{"compound": "α-plumbous fluoride(001) surface", "space_group": "Pnma", "system": "11.5 Å thick film", "method": "PBEsol", "surface energy [J m⁻²]": 0.20}